Relaxed structures from a DFT study of Be on Si's site at the C core of the 90° Shockley partial in SiC (F-43m)

They can include metastable forms and reference structures, such as a clean host or a free molecule. Learned potentials proposed many of the starting structures, and made any amorphous part.

The defect in the perfect supercell (BeC288Si287, charge -1, net moment 1 μB), relaxed in r2SCAN:
576
Lattice="16.0065 -15.0911 0 16.0065 15.0911 0 0 0 12.3218" pbc="T T T"
C 16.007 -13.205 0
Si 17.784 -12.576 0
C 12.449 -10.689 0
C 17.785 -10.69 0
Si 14.228 -10.062 0
Si 19.564 -10.059 -0.001
C 8.892 -8.174 0
C 14.228 -8.175 0
C 19.563 -8.175 0
Si 10.671 -7.546 0
Si 16.007 -7.546 0
C 10.671 -5.659 0
C 16.006 -5.659 0
C 21.34 -5.658 0.005
Si 7.114 -5.03 0
Si 12.45 -5.031 0
Si 17.787 -5.032 0
C 7.114 -3.144 0
C 12.45 -3.144 0
C 17.785 -3.144 0
C 23.121 -3.144 0.001
Si 3.556 -2.515 -0.001
Si 8.892 -2.515 0
Si 14.229 -2.516 0
Si 19.568 -2.518 0
C 3.557 -0.629 0
C 8.892 -0.629 0
C 14.228 -0.63 0
C 19.564 -0.629 0
C 24.897 -0.628 0.005
C 30.235 -0.628 0
Si -0.002 -0.001 -0.001
Si 5.335 0.001 0
Si 10.671 0.001 0
Si 16.008 0 0
Si 21.346 -0.003 0
C 5.335 1.886 0
C 10.671 1.886 -0.001
C 16.007 1.886 0
C 21.342 1.886 0
C 26.677 1.887 0
Si 7.114 2.517 -0.001
Si 12.449 2.516 -0.001
Si 17.786 2.515 0
Si 23.122 2.513 0
Si 28.455 2.513 -0.001
C 7.113 4.4 0
C 17.785 4.401 -0.001
C 23.12 4.402 0
Si 14.226 5.032 -0.001
Si 19.563 5.03 0
Si 24.899 5.029 0
C 19.564 6.917 -0.001
Si 16.004 7.546 -0.001
Si 21.341 7.545 0
C 21.342 9.432 0
C 17.785 11.947 -0.001
C 10.743 9.381 0.125
Si 15.116 -12.577 1.54
C 15.117 -10.69 1.54
C 20.453 -10.689 1.54
Si 11.56 -10.062 1.54
Si 16.896 -10.061 1.54
C 11.56 -8.174 1.54
C 16.895 -8.175 1.54
C 22.232 -8.174 1.54
Si 8.003 -7.546 1.54
Si 13.339 -7.546 1.54
Si 18.676 -7.545 1.539
C 8.003 -5.659 1.54
C 13.338 -5.659 1.54
C 18.672 -5.659 1.542
C 24.004 -5.658 1.54
Si 9.782 -5.03 1.54
Si 15.118 -5.031 1.54
Si 20.456 -5.032 1.537
Si 25.771 -5.019 1.54
C 4.446 -3.144 1.54
C 9.782 -3.144 1.54
C 15.117 -3.144 1.54
C 20.453 -3.144 1.541
C 25.785 -3.14 1.54
Si 6.224 -2.515 1.54
Si 11.561 -2.515 1.54
Si 16.898 -2.516 1.54
Si 22.238 -2.52 1.534
Si 27.563 -2.52 1.536
C 0.89 -0.628 1.54
C 6.225 -0.629 1.54
C 11.56 -0.629 1.54
C 16.896 -0.629 1.54
C 22.231 -0.629 1.541
C 27.566 -0.63 1.54
Si 2.667 0 1.54
Si 8.003 0.001 1.54
Si 13.339 0 1.54
Si 18.676 -0.002 1.54
Si 24.012 -0.003 1.537
Si 29.342 -0.003 1.539
C 2.668 1.887 1.54
C 8.003 1.886 1.54
C 13.339 1.885 1.54
C 18.674 1.886 1.54
C 24.009 1.888 1.542
C 29.345 1.886 1.54
Si 4.446 2.517 1.54
Si 9.781 2.517 1.539
Si 15.117 2.515 1.54
Si 20.454 2.514 1.54
Si 25.788 2.513 1.539
C 9.781 4.4 1.539
C 15.117 4.401 1.539
C 20.453 4.401 1.54
C 25.788 4.402 1.54
Si 6.226 5.034 1.539
Si 11.56 5.027 1.539
Si 16.895 5.03 1.54
Si 22.231 5.029 1.54
C 11.562 6.909 1.543
C 16.896 6.917 1.539
C 22.231 6.917 1.54
Si 13.337 7.547 1.537
Si 18.673 7.545 1.54
Si 8.006 7.55 1.536
C 13.346 9.432 1.543
C 18.675 9.432 1.539
Si 15.12 10.062 1.539
Si 20.452 10.061 1.54
C 15.118 11.948 1.539
Si 16.894 12.576 1.539
C 16.006 -13.205 3.08
Si 17.784 -12.576 3.08
C 12.449 -10.69 3.08
C 17.785 -10.69 3.08
Si 14.227 -10.062 3.08
Si 19.564 -10.06 3.08
C 8.892 -8.174 3.08
C 14.227 -8.175 3.08
C 19.564 -8.174 3.08
Si 10.671 -7.546 3.08
Si 16.007 -7.546 3.08
Si 21.345 -7.544 3.079
C 10.671 -5.659 3.08
C 16.006 -5.66 3.081
C 21.34 -5.659 3.082
Si 7.114 -5.03 3.08
Si 12.45 -5.031 3.08
Si 17.787 -5.031 3.081
Si 23.121 -5.031 3.079
C 7.114 -3.144 3.08
C 12.45 -3.144 3.08
C 17.785 -3.144 3.081
C 23.12 -3.144 3.082
C 28.455 -3.144 3.08
Si 3.556 -2.515 3.08
Si 8.892 -2.515 3.08
Si 14.229 -2.516 3.08
Si 19.567 -2.517 3.08
Si 24.899 -2.516 3.079
C 3.557 -0.629 3.08
C 8.893 -0.629 3.08
C 14.228 -0.63 3.08
C 19.564 -0.629 3.081
C 24.898 -0.628 3.082
C 30.234 -0.629 3.08
Si -0.002 -0.001 3.08
Si 5.335 0.001 3.08
Si 10.671 0.001 3.08
Si 16.008 -0.001 3.08
Si 21.345 -0.003 3.08
Si 26.677 -0.003 3.079
C 5.335 1.886 3.08
C 10.671 1.886 3.08
C 16.007 1.886 3.08
C 21.342 1.886 3.081
C 26.677 1.886 3.08
Si 7.114 2.517 3.08
Si 12.45 2.514 3.08
Si 17.786 2.515 3.08
Si 23.121 2.514 3.081
Si 28.455 2.513 3.08
C 7.114 4.402 3.08
C 12.45 4.399 3.08
C 17.785 4.401 3.08
C 23.12 4.402 3.081
Si 8.893 5.033 3.079
Si 14.227 5.031 3.08
Si 19.563 5.03 3.08
Si 24.899 5.029 3.08
C 8.892 6.917 3.08
C 14.228 6.916 3.079
C 19.564 6.917 3.08
Si 10.67 7.547 3.079
Si 16.005 7.546 3.08
Si 21.341 7.545 3.08
C 10.67 9.432 3.087
C 16.009 9.432 3.08
C 21.343 9.432 3.08
Si 12.447 10.061 3.079
Si 17.785 10.061 3.08
C 17.785 11.947 3.08
Si 14.225 12.574 3.079
Si 15.116 -12.577 4.621
C 15.117 -10.69 4.621
C 20.453 -10.69 4.621
Si 11.56 -10.062 4.621
Si 16.896 -10.061 4.621
C 11.56 -8.175 4.621
C 16.896 -8.175 4.621
C 22.231 -8.174 4.621
Si 8.003 -7.546 4.621
Si 13.339 -7.546 4.621
Si 18.676 -7.545 4.621
C 8.003 -5.659 4.62
C 13.338 -5.659 4.621
C 18.674 -5.659 4.621
C 24.008 -5.658 4.622
Si 9.782 -5.03 4.621
Si 15.118 -5.031 4.621
Si 20.456 -5.031 4.622
Si 25.786 -5.029 4.629
C 4.447 -3.144 4.62
C 9.782 -3.144 4.621
C 15.117 -3.144 4.621
C 20.453 -3.144 4.622
C 25.786 -3.143 4.622
Si 6.224 -2.515 4.62
Si 11.561 -2.515 4.621
Si 16.898 -2.516 4.621
Si 22.235 -2.518 4.623
Si 27.565 -2.518 4.622
C 0.889 -0.629 4.62
C 6.225 -0.629 4.62
C 11.56 -0.629 4.62
C 16.896 -0.629 4.621
C 22.231 -0.629 4.622
C 27.566 -0.629 4.621
Si 2.667 0 4.62
Si 8.003 0.001 4.621
Si 13.339 0 4.62
Si 18.676 -0.001 4.621
Si 24.011 -0.003 4.622
Si 29.343 -0.003 4.621
C 2.668 1.886 4.62
C 8.003 1.886 4.62
C 13.339 1.884 4.62
C 18.674 1.886 4.621
C 24.009 1.886 4.621
C 29.345 1.886 4.621
Si 4.446 2.516 4.621
Si 9.782 2.517 4.62
Si 15.117 2.515 4.62
Si 20.454 2.514 4.621
Si 25.788 2.513 4.621
C 9.782 4.401 4.62
C 15.118 4.401 4.62
C 20.453 4.401 4.621
C 25.788 4.401 4.621
Si 6.226 5.033 4.621
Si 11.56 5.032 4.621
Si 16.895 5.03 4.62
Si 22.231 5.03 4.621
C 11.56 6.916 4.62
C 16.896 6.916 4.62
C 22.231 6.917 4.62
Si 8.005 7.548 4.622
Si 13.337 7.546 4.62
Si 18.674 7.545 4.62
C 13.339 9.432 4.62
C 18.676 9.432 4.62
Si 15.115 10.06 4.621
Si 20.453 10.061 4.62
C 15.117 11.947 4.62
Si 16.894 12.575 4.62
C 16.006 -13.205 6.161
Si 17.784 -12.576 6.161
C 12.449 -10.69 6.161
C 17.785 -10.69 6.161
Si 14.227 -10.062 6.161
Si 19.564 -10.06 6.161
C 8.892 -8.174 6.161
C 14.227 -8.175 6.161
C 19.563 -8.174 6.161
Si 10.671 -7.546 6.161
Si 16.007 -7.546 6.161
Si 21.345 -7.544 6.163
C 10.671 -5.659 6.161
C 16.006 -5.66 6.161
C 21.342 -5.659 6.162
Si 7.114 -5.03 6.161
Si 12.45 -5.031 6.161
Si 17.787 -5.031 6.162
Si 23.126 -5.032 6.17
C 7.114 -3.144 6.161
C 12.45 -3.144 6.161
C 17.785 -3.144 6.161
C 23.121 -3.145 6.163
C 28.455 -3.145 6.161
Si 3.556 -2.515 6.161
Si 8.892 -2.515 6.161
Si 14.229 -2.516 6.161
Si 19.567 -2.517 6.163
Si 24.902 -2.52 6.17
C 3.557 -0.629 6.161
C 8.893 -0.629 6.161
C 14.228 -0.63 6.161
C 19.564 -0.629 6.161
C 24.898 -0.629 6.162
C 30.234 -0.629 6.161
Si 5.335 0.001 6.161
Si 10.671 0.001 6.161
Si 16.008 0 6.161
Si 21.345 -0.003 6.163
Si 26.677 -0.004 6.163
C 5.335 1.886 6.161
C 10.671 1.886 6.161
C 16.007 1.886 6.161
C 21.342 1.886 6.161
C 26.677 1.886 6.161
Si 7.114 2.518 6.161
Si 12.45 2.516 6.16
Si 17.785 2.515 6.161
Si 23.121 2.514 6.162
Si 28.455 2.513 6.161
C 7.114 4.402 6.161
C 12.45 4.399 6.16
C 17.785 4.401 6.161
C 23.12 4.402 6.161
Si 8.893 5.034 6.162
Si 14.226 5.032 6.16
Si 19.563 5.03 6.161
Si 24.899 5.029 6.161
C 8.893 6.917 6.161
C 14.228 6.916 6.16
C 19.564 6.917 6.161
Si 10.672 7.549 6.165
Si 16.004 7.546 6.16
Si 21.341 7.545 6.161
C 10.67 9.432 6.16
C 16.009 9.432 6.16
C 21.342 9.432 6.161
Si 12.447 10.058 6.165
Si 17.784 10.06 6.16
C 17.785 11.947 6.16
Si 14.224 12.573 6.162
Si 16.004 15.09 6.161
Si 15.116 -12.577 7.701
C 15.117 -10.69 7.701
C 20.453 -10.69 7.701
Si 11.56 -10.062 7.701
Si 16.896 -10.061 7.701
C 11.56 -8.174 7.701
C 16.895 -8.175 7.701
C 22.231 -8.174 7.702
Si 8.003 -7.546 7.701
Si 13.339 -7.546 7.701
Si 18.676 -7.545 7.702
C 8.003 -5.659 7.701
C 13.338 -5.659 7.701
C 18.673 -5.659 7.701
C 24.011 -5.659 7.705
Si 9.782 -5.03 7.701
Si 15.118 -5.031 7.701
Si 20.457 -5.032 7.705
Si 25.8 -5.039 7.733
C 4.446 -3.144 7.701
C 9.782 -3.144 7.701
C 15.117 -3.144 7.701
C 20.454 -3.144 7.702
C 25.788 -3.146 7.705
Si 6.224 -2.515 7.701
Si 11.561 -2.515 7.701
Si 16.898 -2.516 7.702
Si 22.239 -2.521 7.709
Si 27.563 -2.521 7.707
C 0.889 -0.629 7.701
C 6.225 -0.629 7.701
C 11.56 -0.629 7.701
C 16.896 -0.629 7.701
C 22.232 -0.63 7.702
C 27.566 -0.629 7.702
Si 2.666 0 7.701
Si 8.003 0.002 7.701
Si 13.339 0 7.701
Si 18.676 -0.002 7.702
Si 24.012 -0.004 7.705
Si 29.342 -0.003 7.702
C 2.668 1.886 7.701
C 8.003 1.886 7.701
C 13.339 1.885 7.701
C 18.674 1.886 7.701
C 24.009 1.887 7.701
C 29.345 1.886 7.701
Si 4.446 2.517 7.701
Si 9.782 2.519 7.701
Si 15.117 2.516 7.701
Si 20.454 2.514 7.702
Si 25.788 2.513 7.702
C 9.782 4.401 7.701
C 15.117 4.401 7.701
C 20.453 4.401 7.701
C 25.788 4.402 7.701
Si 6.226 5.034 7.702
Si 11.559 5.036 7.7
Si 16.895 5.031 7.701
Si 22.231 5.029 7.701
C 11.56 6.912 7.702
C 16.896 6.917 7.701
C 22.231 6.917 7.701
Si 18.673 7.545 7.701
Si 8.007 7.551 7.707
Si 13.332 7.55 7.701
C 13.343 9.433 7.702
C 18.675 9.432 7.7
Si 15.111 10.059 7.7
Si 20.452 10.061 7.701
C 15.117 11.947 7.701
Si 16.892 12.575 7.701
C 16.006 -13.205 9.241
Si 17.784 -12.576 9.241
C 12.449 -10.689 9.241
C 17.785 -10.69 9.241
Si 14.228 -10.062 9.241
Si 19.564 -10.059 9.242
C 8.892 -8.174 9.241
C 14.228 -8.174 9.241
C 19.563 -8.175 9.241
Si 10.671 -7.546 9.241
Si 16.007 -7.546 9.242
Si 21.346 -7.543 9.246
C 10.671 -5.659 9.241
C 16.006 -5.659 9.241
C 21.34 -5.659 9.24
Si 7.114 -5.03 9.241
Si 12.45 -5.031 9.241
Si 17.787 -5.031 9.242
C 7.114 -3.144 9.241
C 12.45 -3.144 9.241
C 17.785 -3.144 9.242
C 23.123 -3.146 9.244
C 28.456 -3.145 9.241
Si 3.555 -2.515 9.241
Si 8.892 -2.515 9.241
Si 14.229 -2.516 9.241
Si 19.568 -2.518 9.243
C 3.557 -0.629 9.241
C 8.893 -0.629 9.241
C 14.228 -0.63 9.241
C 19.564 -0.629 9.242
C 24.898 -0.627 9.24
C 30.235 -0.629 9.241
Si 5.335 0.001 9.241
Si 10.671 0.001 9.241
Si 16.008 0 9.241
Si 21.346 -0.003 9.243
Si 26.676 -0.005 9.246
C 5.335 1.886 9.241
C 10.671 1.886 9.241
C 16.007 1.886 9.241
C 21.342 1.886 9.242
C 26.677 1.887 9.241
Si 7.114 2.519 9.241
Si 12.449 2.517 9.241
Si 17.786 2.515 9.241
Si 23.122 2.513 9.242
Si 28.455 2.513 9.242
C 7.114 4.401 9.241
C 12.45 4.4 9.24
C 17.785 4.401 9.241
C 23.12 4.402 9.241
Si 8.893 5.041 9.242
Si 14.226 5.033 9.241
Si 19.563 5.03 9.241
Si 24.899 5.029 9.241
C 8.893 6.917 9.241
C 14.227 6.917 9.241
C 19.564 6.917 9.241
Si 16.003 7.546 9.241
Si 21.341 7.545 9.241
Si 10.664 7.582 9.244
C 10.677 9.427 9.243
C 16.008 9.432 9.24
C 21.342 9.432 9.241
Si 12.413 10.055 9.244
Si 17.783 10.06 9.241
C 17.785 11.947 9.241
Si 14.218 12.572 9.242
Si 16.003 15.089 9.241
Si 23.141 -5.04 9.268
Si 24.914 -2.532 9.268
Be 25.68 -4.954 10.596
Si 15.116 -12.576 10.781
C 15.117 -10.689 10.781
C 20.452 -10.692 10.781
Si 11.56 -10.062 10.781
Si 16.896 -10.061 10.781
C 11.56 -8.174 10.781
C 16.895 -8.175 10.782
C 22.232 -8.179 10.782
Si 8.003 -7.546 10.781
Si 13.339 -7.546 10.782
Si 18.676 -7.545 10.782
Si 24.016 -7.509 10.777
C 8.003 -5.659 10.781
C 13.338 -5.659 10.782
C 18.673 -5.66 10.782
C 24.007 -5.664 10.788
Si 9.782 -5.03 10.781
Si 15.118 -5.031 10.782
Si 20.459 -5.034 10.783
C 4.446 -3.144 10.781
C 9.782 -3.144 10.781
C 15.117 -3.144 10.782
C 20.453 -3.145 10.782
C 25.791 -3.141 10.788
Si 6.224 -2.515 10.781
Si 11.561 -2.515 10.781
Si 16.898 -2.516 10.782
Si 22.239 -2.521 10.783
Si 27.534 -2.534 10.777
C 0.889 -0.629 10.781
C 6.225 -0.629 10.781
C 11.56 -0.629 10.781
C 16.896 -0.629 10.782
C 22.232 -0.629 10.782
C 27.571 -0.628 10.782
Si 2.666 0 10.781
Si 8.003 0.001 10.781
Si 13.339 0 10.781
Si 18.677 -0.002 10.782
Si 24.015 -0.005 10.783
Si 29.34 -0.003 10.781
C 2.667 1.886 10.781
C 8.003 1.886 10.781
C 13.339 1.885 10.781
C 18.674 1.886 10.782
C 24.009 1.887 10.782
C 29.346 1.888 10.781
Si 4.446 2.516 10.781
Si 9.781 2.518 10.781
Si 15.117 2.516 10.781
Si 20.454 2.514 10.782
Si 25.788 2.513 10.782
C 9.781 4.401 10.781
C 15.117 4.401 10.781
C 20.453 4.401 10.781
C 25.788 4.402 10.782
Si 6.225 5.036 10.781
Si 11.559 5.035 10.778
Si 16.895 5.031 10.781
Si 22.231 5.029 10.781
C 11.56 6.913 10.777
C 16.896 6.917 10.781
C 22.231 6.917 10.781
Si 13.332 7.55 10.78
Si 18.673 7.545 10.781
C 13.341 9.433 10.777
C 18.675 9.432 10.781
Si 15.112 10.061 10.778
Si 20.452 10.061 10.781
C 15.117 11.947 10.781
Si 16.892 12.575 10.781
Si 21.346 -7.541 12.317
Si 23.142 -5.036 12.292
C 28.457 -3.14 12.319
Si 24.911 -2.534 12.293
Si 26.674 -0.006 12.317
C 12.449 4.4 12.32
Si 8.89 5.035 12.319
C 8.889 6.914 12.319
C 14.228 6.917 12.32
Si 10.662 7.535 12.307
C 16.008 9.432 12.32
Si 12.456 10.072 12.307
Si 17.784 10.061 12.321
Si 14.223 12.576 12.319
